Relaxed structures from a DFT study of an O vacancy near the interface of amorphous Al2O3 on monolayer MoS2

They can include metastable forms and reference structures, such as a clean host or a free molecule. Learned potentials proposed many of the starting structures, and made any amorphous part.

A periodic cell (Al60H8Mo16O93S32, charge +1, net moment 1 μB), relaxed in r2SCAN+rVV10:
209
Lattice="12.6898 0 0 0 10.9897 0 0 0 19.6064" pbc="T T T"
S 0.701 1.637 1.628
S 3.889 1.636 1.571
S 7.058 1.64 1.568
S 10.228 1.639 1.567
S 2.305 4.389 1.573
S 5.475 4.38 1.57
S 8.643 4.382 1.563
S 11.821 4.393 1.553
S 0.719 7.143 1.562
S 3.895 7.12 1.562
S 7.056 7.124 1.567
S 10.219 7.139 1.558
S 2.304 9.877 1.571
S 5.478 9.877 1.552
S 8.644 9.88 1.558
S 11.798 9.871 1.592
Mo 2.312 0.711 3.133
Mo 5.472 0.714 3.118
Mo 8.641 0.715 3.117
Mo 11.797 0.711 3.136
Mo 0.71 3.494 3.132
Mo 3.892 3.467 3.129
Mo 7.06 3.472 3.126
Mo 10.236 3.482 3.116
Mo 2.3 6.222 3.121
Mo 5.474 6.204 3.126
Mo 8.644 6.21 3.115
Mo 11.814 6.228 3.102
Mo 0.712 8.962 3.129
Mo 3.895 8.953 3.109
Mo 7.064 8.964 3.111
Mo 10.213 8.961 3.128
S 11.818 4.422 4.648
S 0.709 1.64 4.678
S 3.893 1.626 4.676
S 7.058 1.633 4.68
S 10.227 1.649 4.666
S 2.305 4.397 4.678
S 5.477 4.379 4.685
S 8.652 4.385 4.679
S 0.708 7.131 4.678
S 3.892 7.131 4.676
S 7.065 7.133 4.673
S 10.223 7.13 4.669
S 2.313 9.86 4.666
S 5.477 9.869 4.66
S 8.635 9.88 4.68
S 11.807 9.871 4.688
H 8.784 1.333 6.947
H 7.959 7.079 6.971
O 11.239 3.44 7.251
H 3.196 2.394 7.404
H 3.131 10.926 7.421
O 2.194 2.613 7.464
O 11.372 6.463 7.736
O 2.202 10.789 7.688
O 12.237 0.617 7.819
O 9.31 1.374 7.751
O 10.22 9.098 7.764
Al 11.008 1.928 7.946
O 4.666 2.367 7.861
O 3.789 5.006 7.927
O 8.261 7.036 7.897
O 0.318 8.829 7.903
O 5.098 10.377 7.921
O 0.86 5.309 7.967
O 2.481 7.623 8.037
Al 11.816 4.755 8.134
Al 11.644 9.925 8.139
Al 0.393 7.039 8.184
Al 1.205 1.332 8.315
Al 2.192 4.224 8.273
O 6.604 4.836 8.333
Al 9.985 7.476 8.252
O 5.503 7.392 8.443
Al 5.431 0.963 8.524
Al 5.171 3.926 8.467
Al 3.861 6.662 8.5
Al 1.945 9.221 8.458
Al 6.939 6.369 8.953
Al 5.536 9.083 8.96
O 6.93 1.611 9.078
O 0.394 2.723 9.275
Al 8.66 1.645 9.457
O 10.561 1.965 9.716
O 2.153 1.091 9.858
O 11.441 4.639 9.881
O 2.581 4.053 9.999
O 9.903 7.025 9.965
O 12.638 7.174 9.981
O 11.707 9.992 9.967
O 6.788 9.483 10.139
O 9.145 0.146 10.319
O 5.138 3.812 10.339
O 3.534 6.502 10.261
O 1.749 9.096 10.286
O 4.322 9.065 10.285
O 5.028 0.859 10.363
Al 1.67 2.706 10.586
O 8.076 2.84 10.686
Al 11.722 3.011 10.675
O 7.191 6.741 10.739
Al 0.043 8.782 10.694
Al 10.88 0.326 10.832
Al 6.27 2.424 10.753
Al 11.344 6.156 10.768
Al 3.411 0.776 10.994
Al 3.042 8.053 11.035
Al 3.836 4.89 11.076
Al 8.129 10.049 11.164
O 12.271 1.264 11.409
Al 8.851 7.123 11.448
Al 5.478 10.065 11.397
O 0.517 3.326 11.82
O 9.179 8.808 11.877
O 2.756 2.036 12.042
O 10.543 3.465 12.111
Al 8.775 3.244 12.203
O 10.102 6.133 12.216
O 3.858 10.579 12.221
O 6.937 10.911 12.172
O 12.494 5.719 12.292
Al 6.207 7.012 12.279
O 12.217 8.45 12.372
O 6.023 2.366 12.548
O 4.803 5.976 12.479
O 2.797 4.571 12.589
O 2.335 7.501 12.615
O 5.591 8.668 12.639
O 10.577 10.767 12.561
Al 0.561 1.695 12.842
O 7.632 4.441 12.816
O 8.768 1.743 13.138
Al 0.977 4.447 13.145
Al 10.642 9.098 13.112
Al 10.931 4.858 13.176
Al 0.527 7.117 13.194
O 7.705 7.121 13.279
O 1.339 0.144 13.525
Al 7.04 1.164 13.548
Al 3.218 2.84 13.632
Al 3.272 6.064 13.587
Al 10.27 1.049 13.715
Al 3.066 10.891 13.719
Al 6.229 3.739 13.841
O 11.95 1.567 14.124
O 1.461 2.881 14.094
Al 8.124 5.59 14.122
O 1.459 5.847 14.236
Al 5.518 9.394 14.255
O 4.503 3.798 14.389
O 12.171 4.307 14.357
O 9.648 4.707 14.43
O 3.712 1.306 14.513
O 9.719 8.438 14.513
O 12.091 7.135 14.711
O 6.538 10.778 14.701
O 3.827 9.671 14.78
O 6.972 2.464 14.854
O 6.633 5.191 14.945
O 11.743 9.775 14.877
Al 0.311 10.972 14.976
Al 7.984 8.181 15.109
O 9.736 0.395 15.213
O 3.774 6.101 15.329
O 6.181 8.207 15.341
Al 12.579 2.803 15.45
Al 0.117 5.602 15.699
O 8.596 6.62 15.77
Al 10.38 7.066 15.755
O 1.31 9.577 15.84
Al 12.655 8.393 16
Al 10.154 9.779 16.031
Al 4.332 4.453 16.126
O 0.58 1.251 16.208
Al 9.929 4.289 16.17
Al 4.118 1.423 16.258
O 10.811 2.758 16.314
O 8.328 9.517 16.296
Al 2.99 9.584 16.352
O 0.695 4.082 16.527
O 11.083 5.594 16.468
Al 7.06 10.873 16.524
Al 6.962 2.621 16.633
O 3.331 2.949 16.554
O 1.044 6.993 16.608
Al 9.835 1.333 16.712
Al 7.029 5.325 16.709
Al 2.78 6.668 16.729
O 5.732 1.218 16.827
O 11.038 8.344 16.795
O 8.329 4.059 16.879
O 5.811 3.983 16.993
Al 5.573 8.016 17.027
O 3.064 0.199 17.093
O 8.133 1.294 17.116
O 3.717 8.163 17.099
Al 2.103 3.762 17.503
O 10.626 10.937 17.456
O 3.108 5.189 17.576
O 6.308 6.618 17.585
O 5.993 9.691 17.556
Al 1.456 0.794 17.657
H 11.406 10.783 18.025
H 5.598 10.087 18.345
O 0.478 10.604 18.427
O 1.679 2.357 18.528
H 0.626 10.212 19.292
H 1.29 2.359 19.433

A periodic cell (Al60H8Mo16O93S32), relaxed in r2SCAN+rVV10:
209
Lattice="12.6898 0 0 0 10.9897 0 0 0 19.6064" pbc="T T T"
S 5.526 9.975 1.537
S 3.91 1.726 1.584
S 7.084 1.729 1.58
S 10.253 1.726 1.589
S 2.351 4.48 1.55
S 5.506 4.47 1.59
S 8.68 4.474 1.568
S 11.846 4.476 1.579
S 0.742 7.224 1.592
S 3.909 7.219 1.592
S 7.083 7.213 1.592
S 10.243 7.226 1.587
S 11.838 9.938 1.584
S 2.324 9.955 1.604
S 8.674 9.961 1.578
S 0.705 1.738 1.662
Mo 2.333 0.805 3.146
Mo 5.497 0.786 3.126
Mo 8.663 0.801 3.133
Mo 3.904 3.561 3.14
Mo 7.115 3.571 3.142
Mo 10.245 3.57 3.138
Mo 2.311 6.27 3.144
Mo 5.497 6.296 3.145
Mo 8.663 6.279 3.137
Mo 11.838 6.31 3.131
Mo 3.98 9.08 3.132
Mo 7.077 9.061 3.129
Mo 11.796 0.736 3.155
Mo 0.79 3.627 3.153
Mo 0.707 9.037 3.161
Mo 10.274 9.065 3.152
S 0.714 1.732 4.68
S 3.921 1.718 4.681
S 7.08 1.72 4.695
S 10.248 1.732 4.683
S 2.359 4.483 4.734
S 5.507 4.464 4.695
S 8.684 4.474 4.713
S 11.845 4.497 4.669
S 0.735 7.204 4.707
S 3.91 7.228 4.688
S 7.09 7.223 4.69
S 10.242 7.218 4.69
S 11.838 9.944 4.749
S 2.342 9.952 4.677
S 5.531 9.978 4.701
S 8.659 9.966 4.698
H 2.254 10.664 6.714
H 8.738 1.303 6.945
H 7.976 7.05 6.979
O 11.243 3.413 7.265
H 3.19 2.325 7.411
O 2.197 2.576 7.478
O 9.271 1.352 7.746
O 11.405 6.431 7.749
O 2.171 10.788 7.69
O 12.208 0.595 7.813
O 10.236 9.062 7.781
Al 10.97 1.892 7.915
O 4.673 2.316 7.878
O 3.828 4.97 7.943
O 8.287 6.981 7.902
O 0.347 8.794 7.923
O 5.282 10.288 7.91
O 0.892 5.276 7.98
Al 11.844 4.721 8.134
O 2.516 7.608 8.061
Al 11.665 9.891 8.127
Al 0.426 7.007 8.186
Al 10.009 7.436 8.245
Al 1.185 1.303 8.313
Al 2.23 4.191 8.262
O 6.651 4.753 8.355
Al 5.434 0.89 8.502
Al 5.2 3.868 8.467
Al 3.89 6.629 8.509
O 5.546 7.315 8.472
Al 1.979 9.211 8.48
Al 6.979 6.292 8.961
Al 5.61 9.011 8.972
O 6.916 1.571 9.106
O 0.397 2.68 9.289
Al 8.652 1.604 9.461
O 10.558 1.924 9.704
O 2.136 1.021 9.857
O 11.461 4.603 9.884
O 2.595 4.005 9.996
O 9.933 6.99 9.966
O 12.673 7.137 9.992
O 11.726 9.958 9.966
O 6.824 9.392 10.193
O 9.146 0.105 10.326
O 5.15 3.764 10.346
O 3.546 6.458 10.27
O 4.349 9.013 10.27
O 1.775 9.077 10.304
O 5.025 0.778 10.362
Al 1.684 2.657 10.579
Al 6.273 2.371 10.75
O 8.083 2.8 10.694
Al 11.731 2.966 10.661
Al 0.064 8.751 10.693
Al 10.883 0.287 10.822
Al 11.372 6.12 10.767
O 7.225 6.672 10.752
Al 3.405 0.705 10.982
Al 3.067 8.015 11.037
Al 3.848 4.841 11.07
Al 8.15 10.004 11.192
O 12.265 1.226 11.412
Al 8.88 7.083 11.441
Al 5.49 10.02 11.393
O 0.532 3.279 11.82
O 9.204 8.761 11.894
O 2.773 1.984 12.03
O 10.554 3.422 12.109
Al 8.785 3.202 12.206
O 10.123 6.092 12.218
O 3.851 10.512 12.217
O 6.946 10.869 12.184
O 12.514 5.675 12.294
Al 6.228 6.967 12.281
O 12.241 8.412 12.374
O 4.825 5.927 12.485
O 6.029 2.321 12.55
O 2.814 4.523 12.586
O 2.356 7.456 12.618
O 5.598 8.619 12.646
O 10.584 10.725 12.559
Al 0.565 1.654 12.838
O 7.644 4.398 12.824
O 8.777 1.704 13.143
Al 0.994 4.401 13.143
Al 10.671 9.061 13.127
Al 10.946 4.813 13.174
Al 0.548 7.074 13.193
O 7.713 7.084 13.301
O 1.346 0.102 13.521
Al 7.046 1.122 13.553
Al 3.233 2.79 13.622
Al 3.293 6.016 13.587
Al 10.28 1.008 13.713
Al 3.073 10.841 13.719
Al 6.237 3.697 13.843
O 11.96 1.525 14.125
O 1.477 2.833 14.089
Al 8.136 5.546 14.13
O 1.477 5.798 14.235
Al 5.527 9.347 14.26
O 4.51 3.749 14.394
O 12.187 4.261 14.356
O 9.663 4.665 14.43
O 3.723 1.257 14.509
O 9.735 8.39 14.518
O 12.11 7.091 14.71
O 6.547 10.732 14.707
O 3.837 9.627 14.785
O 6.978 2.421 14.855
O 11.753 9.731 14.865
O 6.644 5.145 14.95
Al 0.323 10.927 14.974
Al 7.994 8.131 15.108
O 9.748 0.351 15.21
O 3.788 6.055 15.329
O 6.191 8.168 15.354
Al 12.594 2.756 15.452
Al 0.135 5.554 15.698
O 8.611 6.574 15.775
Al 10.395 7.022 15.755
O 1.323 9.526 15.825
Al 12.672 8.344 16.003
Al 10.165 9.734 16.029
Al 4.332 4.401 16.134
O 0.593 1.203 16.206
Al 9.941 4.245 16.173
Al 4.123 1.373 16.26
O 10.821 2.713 16.314
O 8.34 9.471 16.293
Al 2.998 9.537 16.358
O 0.711 4.034 16.527
O 11.099 5.549 16.465
Al 7.067 10.822 16.533
Al 6.968 2.57 16.636
O 3.335 2.896 16.562
O 1.06 6.945 16.607
Al 9.846 1.287 16.713
Al 7.033 5.272 16.716
Al 2.796 6.62 16.732
O 5.739 1.168 16.824
O 11.055 8.3 16.792
O 8.339 4.011 16.876
O 5.818 3.931 16.993
Al 5.586 7.972 17.042
O 3.066 0.153 17.09
O 8.142 1.245 17.112
O 3.729 8.116 17.099
O 10.64 10.891 17.449
Al 2.111 3.709 17.523
O 3.12 5.136 17.569
O 6.315 6.567 17.585
O 6.013 9.64 17.578
Al 1.459 0.746 17.668
H 11.425 10.734 18.014
H 5.693 10 18.421
O 0.487 10.527 18.396
O 1.67 2.304 18.538
H 0.566 10.197 19.299
H 1.306 2.292 19.465

A periodic cell (Al60H8Mo16O93S32, charge +2), relaxed in HSE06+D3(BJ):
209
Lattice="12.6898 0 0 0 10.9897 0 0 0 19.6064" pbc="T T T"
S 3.854 1.769 1.631
S 7.022 1.766 1.63
S 10.193 1.764 1.632
S 2.265 4.519 1.643
S 5.439 4.51 1.635
S 8.607 4.509 1.63
S 11.784 4.519 1.626
S 0.682 7.269 1.634
S 3.858 7.251 1.634
S 7.02 7.252 1.635
S 10.185 7.264 1.628
S 2.267 10.004 1.65
S 5.44 10.002 1.623
S 8.607 10.002 1.628
S 0.662 1.775 1.678
S 11.761 9.998 1.657
Mo 5.437 0.844 3.165
Mo 8.605 0.843 3.164
Mo 11.77 0.842 3.18
Mo 2.271 0.858 3.173
Mo 0.674 3.615 3.185
Mo 3.855 3.596 3.175
Mo 7.025 3.595 3.174
Mo 10.199 3.604 3.168
Mo 5.438 6.335 3.177
Mo 8.61 6.337 3.168
Mo 2.268 6.35 3.176
Mo 11.78 6.353 3.158
Mo 0.668 9.088 3.184
Mo 3.865 9.082 3.168
Mo 7.025 9.091 3.166
Mo 10.182 9.087 3.181
S 0.67 1.769 4.709
S 3.857 1.76 4.702
S 7.021 1.759 4.709
S 10.19 1.77 4.694
S 2.268 4.521 4.713
S 5.441 4.505 4.715
S 8.614 4.509 4.712
S 11.778 4.543 4.691
S 0.671 7.254 4.713
S 3.857 7.257 4.714
S 7.028 7.258 4.708
S 10.19 7.254 4.705
S 2.274 10.005 4.689
S 5.442 10.004 4.699
S 8.599 10.007 4.714
S 11.768 10.002 4.72
H 2.282 10.646 6.778
H 8.778 1.344 6.983
H 7.97 7.076 7.021
O 11.276 3.393 7.255
H 3.204 2.327 7.468
O 2.204 2.562 7.491
O 2.174 10.757 7.738
O 12.222 0.577 7.826
O 9.315 1.368 7.774
O 11.389 6.405 7.754
O 10.262 9.033 7.76
O 4.678 2.313 7.863
O 3.797 4.962 7.948
O 8.283 6.981 7.931
O 0.342 8.771 7.93
O 5.316 10.3 7.89
Al 11.019 1.901 7.989
O 0.879 5.266 7.988
O 2.514 7.596 8.054
Al 11.841 4.7 8.164
Al 0.399 6.988 8.227
Al 11.668 9.875 8.168
Al 1.195 1.291 8.348
Al 2.208 4.175 8.299
O 6.609 4.776 8.326
Al 10.011 7.425 8.282
Al 5.442 0.894 8.514
Al 5.179 3.867 8.484
Al 3.877 6.618 8.532
O 5.527 7.321 8.465
Al 1.967 9.176 8.52
Al 6.953 6.294 8.974
Al 5.591 9.018 8.966
O 6.924 1.584 9.098
O 0.388 2.675 9.288
Al 8.656 1.595 9.482
O 10.562 1.916 9.742
O 2.134 1.024 9.874
O 11.446 4.586 9.898
O 2.588 3.987 10.015
O 9.921 6.979 9.986
O 12.643 7.123 10.004
O 11.726 9.945 9.984
O 4.321 9.018 10.249
O 6.806 9.389 10.184
O 9.149 0.089 10.325
O 5.022 0.785 10.347
O 5.144 3.762 10.343
O 3.533 6.448 10.278
O 1.756 9.044 10.322
Al 1.667 2.646 10.6
Al 6.281 2.378 10.746
O 8.086 2.793 10.697
Al 11.72 2.96 10.704
Al 0.05 8.729 10.716
Al 10.883 0.276 10.841
Al 11.347 6.102 10.787
O 7.208 6.663 10.751
Al 3.414 0.719 10.987
Al 3.841 4.835 11.083
Al 3.065 8.004 11.051
Al 8.138 9.993 11.184
O 12.269 1.22 11.421
Al 5.481 10.009 11.383
Al 8.857 7.072 11.463
O 0.519 3.273 11.827
O 9.19 8.755 11.891
O 2.752 1.971 12.042
O 10.543 3.41 12.122
Al 8.778 3.188 12.216
O 10.105 6.077 12.223
O 3.852 10.514 12.204
O 6.934 10.851 12.175
O 12.493 5.659 12.293
Al 6.209 6.953 12.275
O 12.225 8.391 12.381
O 6.036 2.312 12.533
O 4.804 5.918 12.47
O 2.798 4.509 12.589
O 2.341 7.438 12.616
O 5.573 8.603 12.623
O 10.584 10.71 12.558
Al 0.566 1.644 12.848
O 7.636 4.386 12.814
O 8.774 1.683 13.137
Al 0.976 4.391 13.148
Al 10.655 9.045 13.116
Al 10.932 4.805 13.175
Al 0.531 7.052 13.185
O 7.706 7.069 13.275
O 1.339 0.095 13.528
Al 7.04 1.111 13.531
Al 3.215 2.792 13.621
Al 3.271 6.007 13.567
Al 10.276 0.993 13.704
Al 3.065 10.851 13.697
Al 6.237 3.68 13.823
O 11.952 1.509 14.123
O 1.46 2.828 14.09
Al 8.126 5.535 14.113
O 1.458 5.789 14.228
Al 5.513 9.349 14.227
O 4.513 3.738 14.365
O 12.17 4.252 14.352
O 9.647 4.654 14.42
O 3.716 1.258 14.491
O 9.726 8.381 14.507
O 12.09 7.076 14.697
O 6.527 10.732 14.683
O 6.97 2.408 14.836
O 3.821 9.629 14.756
O 6.632 5.134 14.93
O 11.749 9.716 14.861
Al 0.305 10.925 14.969
Al 7.986 8.123 15.082
O 9.746 0.332 15.196
O 3.777 6.037 15.303
O 6.184 8.16 15.304
Al 12.569 2.752 15.437
Al 0.11 5.55 15.681
Al 10.38 7.012 15.737
O 8.596 6.566 15.751
O 1.295 9.537 15.859
Al 12.651 8.337 15.971
Al 10.151 9.718 16.01
Al 4.348 4.4 16.086
O 0.574 1.206 16.2
Al 4.129 1.373 16.225
Al 9.925 4.238 16.152
O 10.801 2.704 16.301
Al 2.986 9.535 16.319
O 8.324 9.464 16.265
O 3.343 2.899 16.52
O 0.684 4.029 16.513
O 11.078 5.542 16.455
Al 7.061 10.822 16.483
Al 6.963 2.57 16.607
O 1.045 6.942 16.583
Al 9.831 1.276 16.682
Al 7.028 5.273 16.687
Al 2.778 6.611 16.687
O 5.734 1.167 16.815
O 11.041 8.289 16.778
O 8.328 4.011 16.867
O 5.814 3.931 16.977
Al 5.572 7.963 16.979
O 3.072 0.15 17.07
O 8.131 1.242 17.088
O 3.715 8.11 17.058
Al 2.112 3.714 17.445
O 10.614 10.884 17.444
O 3.102 5.14 17.549
O 5.993 9.637 17.518
Al 1.473 0.759 17.628
O 6.309 6.574 17.556
H 11.393 10.748 18.011
H 5.533 10.074 18.239
O 1.716 2.324 18.509
O 0.486 10.647 18.488
H 0.72 10.198 19.299
H 1.267 2.354 19.372

A periodic cell (Al60H8Mo16O93S32, charge +1, net moment 1 μB), relaxed in HSE06+D3(BJ):
209
Lattice="12.6898 0 0 0 10.9897 0 0 0 19.6064" pbc="T T T"
S 0.603 1.616 1.648
S 3.785 1.605 1.602
S 6.953 1.606 1.589
S 10.131 1.606 1.59
S 5.367 4.343 1.592
S 8.542 4.346 1.583
S 2.199 4.351 1.614
S 11.725 4.353 1.584
S 0.62 7.104 1.581
S 3.791 7.086 1.583
S 6.955 7.091 1.584
S 10.123 7.104 1.576
S 2.204 9.844 1.603
S 5.373 9.847 1.579
S 8.542 9.848 1.577
S 11.699 9.845 1.603
Mo 2.205 0.686 3.144
Mo 5.372 0.684 3.129
Mo 8.54 0.685 3.12
Mo 11.706 0.683 3.139
Mo 3.788 3.433 3.144
Mo 6.958 3.435 3.131
Mo 10.133 3.445 3.124
Mo 2.203 6.189 3.129
Mo 5.371 6.174 3.127
Mo 8.546 6.178 3.116
Mo 11.716 6.192 3.108
Mo 0.605 8.927 3.129
Mo 3.795 8.917 3.118
Mo 6.961 8.931 3.114
Mo 10.119 8.931 3.126
Mo 0.611 3.453 3.155
S 11.709 4.387 4.649
S 2.204 9.822 4.65
S 0.606 1.603 4.679
S 3.791 1.593 4.671
S 6.958 1.6 4.667
S 10.124 1.612 4.653
S 5.377 4.349 4.673
S 2.204 4.369 4.679
S 8.548 4.354 4.666
S 0.606 7.097 4.662
S 3.793 7.096 4.665
S 6.964 7.1 4.652
S 10.127 7.099 4.651
S 5.376 9.835 4.654
S 8.537 9.846 4.663
S 11.705 9.839 4.669
H 8.001 7.138 6.852
H 8.911 1.377 7
O 11.282 3.4 7.277
H 3.187 2.421 7.4
H 3.179 10.962 7.443
O 2.19 2.632 7.456
O 2.217 10.833 7.541
O 11.323 6.414 7.709
O 0.272 8.773 7.696
O 9.408 1.381 7.815
O 4.689 2.371 7.788
O 8.258 7.053 7.78
O 10.236 9.092 7.825
O 12.274 0.568 7.875
O 3.75 4.999 7.943
O 2.543 7.642 7.897
O 5.095 10.424 7.897
O 0.839 5.319 7.984
Al 11.113 1.926 8.08
O 6.545 4.857 8.132
Al 11.805 4.731 8.175
Al 0.3 7.034 8.18
Al 9.967 7.462 8.247
Al 1.895 9.218 8.183
Al 1.24 1.309 8.307
Al 2.159 4.221 8.309
Al 11.675 9.874 8.254
Al 5.16 3.92 8.427
O 5.466 7.432 8.378
Al 5.442 0.997 8.528
Al 3.845 6.667 8.476
Al 6.905 6.372 8.77
Al 5.483 9.121 8.943
O 6.971 1.59 9.063
O 0.384 2.694 9.268
Al 8.693 1.616 9.494
O 2.201 1.097 9.809
O 10.592 1.949 9.812
O 11.453 4.635 9.916
O 9.852 6.957 9.915
O 12.611 7.213 9.938
O 1.737 9.221 9.935
O 2.573 4.009 10.016
O 6.734 9.459 10.133
O 11.806 9.94 10.052
O 9.177 0.112 10.335
O 5.011 0.963 10.332
O 5.175 3.811 10.275
O 3.505 6.528 10.256
O 4.282 9.126 10.255
O 7.154 6.648 10.523
Al 1.649 2.651 10.592
O 8.091 2.789 10.722
Al 6.27 2.392 10.758
Al 11.724 3.024 10.764
Al 11.329 6.201 10.761
Al 2.898 8.152 10.805
Al 10.938 0.275 10.883
Al 0.238 8.734 10.851
Al 3.423 0.711 10.963
Al 3.845 4.854 11.043
Al 8.079 10.042 11.112
Al 8.774 7.033 11.38
O 12.322 1.25 11.46
Al 5.468 9.923 11.49
O 0.541 3.336 11.839
O 9.072 8.755 11.762
Al 6.188 6.829 12.031
O 2.665 1.895 12.071
O 1.671 8.035 12.071
Al 8.815 3.169 12.239
O 10.566 3.466 12.18
O 10.093 6.131 12.158
O 3.898 10.565 12.227
O 6.902 10.808 12.204
O 12.476 5.713 12.274
O 11.931 8.352 12.33
O 4.886 5.717 12.394
O 5.454 8.404 12.518
O 6.067 2.298 12.558
O 2.871 4.41 12.568
O 10.566 10.724 12.59
Al 0.629 1.685 12.877
O 7.708 4.357 12.877
Al 10.411 9.016 12.942
O 7.672 6.97 12.962
Al 1.032 4.524 13.111
Al 0.459 7.177 13.118
O 8.824 1.681 13.185
Al 10.956 4.926 13.162
O 1.389 0.144 13.622
Al 7.136 1.018 13.615
Al 3.214 2.79 13.587
Al 3.127 10.892 13.732
Al 10.33 0.988 13.776
Al 6.299 3.668 13.786
Al 3.562 5.676 13.799
O 1.697 6.032 13.947
O 11.996 1.582 14.145
O 1.49 2.919 14.119
Al 8.088 5.684 14.09
Al 4.829 8.313 14.158
O 4.501 3.837 14.325
O 12.242 4.41 14.377
O 9.69 4.9 14.436
O 9.618 8.589 14.493
O 3.762 1.315 14.553
O 12.116 7.137 14.699
O 3.724 9.577 14.763
O 7.119 10.607 14.802
O 6.953 2.413 14.863
O 6.584 5.179 14.909
Al 0.361 0 15.06
O 11.792 9.825 15.064
Al 7.873 8.704 15.155
O 9.83 0.435 15.32
Al 12.653 2.85 15.424
O 6.102 8.217 15.353
O 3.7 5.803 15.65
O 8.443 6.787 15.665
Al 10.241 7.134 15.72
Al 0.026 5.65 15.782
Al 12.633 8.404 15.988
O 1.302 9.605 16.011
Al 4.538 4.312 16.096
Al 9.972 4.336 16.118
O 0.641 1.311 16.237
Al 10.242 9.841 16.16
Al 4.176 1.42 16.303
O 10.868 2.828 16.307
Al 2.99 9.552 16.385
O 0.736 4.127 16.517
O 11.021 5.684 16.501
Al 7.062 2.655 16.626
Al 7.105 5.433 16.645
O 1.034 6.987 16.587
O 8.463 9.556 16.617
Al 7.189 10.921 16.597
O 3.439 3.004 16.66
O 5.809 1.217 16.823
Al 9.926 1.401 16.774
O 8.381 4.138 16.805
O 11.011 8.316 16.802
O 5.941 3.994 17.049
Al 2.725 6.581 16.962
O 3.122 0.193 17.112
Al 5.591 8.034 17.074
O 3.721 8.118 17.118
O 8.222 1.393 17.198
O 10.706 0.042 17.584
Al 2.117 3.821 17.557
O 6.322 6.627 17.614
O 6.019 9.704 17.589
Al 1.511 0.81 17.657
O 2.786 5.293 18.088
H 11.51 10.906 18.121
H 5.61 10.11 18.357
O 1.729 2.367 18.54
O 0.521 10.746 18.57
H 0.8 10.22 19.317
H 1.275 2.381 19.398
